First-principles data

Ni<sub>4</sub>PdCo in #8, lithium-on-nickel substitution (site 1 of 4), substituted fraction x = 1/24 by r²SCAN+rVV10 → near-Fermi-level density of states (DOS, window half-width ≈ 0.4 eV) 0.995 states/eV per atom, electron spin polarization in an energy window around E<sub>F</sub> -71.59 %, total spin magnetic moment of the cell 29.95 μ_B, highest spin magnetic moment among all atomic sites 2.060 μ_B
WV<sub>2</sub> in #194, neutral vanadium vacancy defect (site 1 of 2), periodic cell with 36 atoms by r²SCAN+D3(BJ) → near-Fermi-level density of states (DOS, window half-width ≈ 0.4 eV) 0.690 states/eV per atom
Al<sub>2</sub>Cu<sub>3</sub>Ti<sub>5</sub> in #156, neutral copper vacancy defect (site 3 of 3), periodic cell with 40 atoms by SG4 → near-Fermi-level density of states (DOS, window half-width ≈ 0.4 eV) 0.892 states/eV per atom
CrAl2 in Cmcm, neutral Cr vacancy, 48-atom cell by BEEF-vdW → near-Fermi-level density of states (DOS, window half-width ≈ 0.4 eV) 0.480 states/eV per atom, electron spin polarization in an energy window around E<sub>F</sub> -4.14 %, total spin magnetic moment of the cell 2.465 μ_B, highest spin magnetic moment among all atomic sites 2.043 μ_B
trivanadium tetrasulfide (V<sub>3</sub>S<sub>4</sub>) in #176, chlorine-on-sulfur substitution (4-fold site), Cl doping level: 6.25% by HSEsol → near-Fermi-level density of states (DOS, window half-width ≈ 0.4 eV) 0.186 states/eV per atom
AlNiRuMn in #216, neutral nickel vacancy defect, periodic cell with 32 atoms by GGA-PBEsol → near-Fermi-level density of states (DOS, window half-width ≈ 0.4 eV) 0.798 states/eV per atom, electron spin polarization in an energy window around E<sub>F</sub> 50.71 %, total spin magnetic moment of the cell 27.82 μ_B, highest spin magnetic moment among all atomic sites 3.010 μ_B
Ni<sub>3</sub>PdSe<sub>6</sub> in #146 by GGA-PBEsol → near-Fermi-level density of states (DOS, window half-width ≈ 0.4 eV) 0.569 states/eV per atom
ZnCaBa in #129 by r²SCAN → near-Fermi-level density of states (DOS, window half-width ≈ 0.4 eV) 0.894 states/eV per atom
MoN in P3m1 by LDA → near-Fermi-level density of states (DOS, window half-width ≈ 0.4 eV) 0.560 states/eV per atom
CuNi<sub>3</sub>Co<sub>2</sub> in #123 by LDA → near-Fermi-level density of states (DOS, window half-width ≈ 0.4 eV) 1.046 states/eV per atom, electron spin polarization in an energy window around E<sub>F</sub> -61.63 %, highest spin magnetic moment among all atomic sites 1.689 μ_B
Ga<sub>5</sub>Ba<sub>6</sub>N in #167 by HSE → near-Fermi-level density of states (DOS, window half-width ≈ 0.4 eV) 0.416 states/eV per atom
Sc<sub>6</sub>P<sub>2</sub>S<sub>3</sub>O in #2, antimony-on-phosphorus substitution, substituted fraction x = 1/6 by HSE → near-Fermi-level density of states (DOS, window half-width ≈ 0.4 eV) 0.297 states/eV per atom